Computed values

- CdHg2Se2Te (Cmc21): GGA-PBEsol E_f -0.27 eV/atom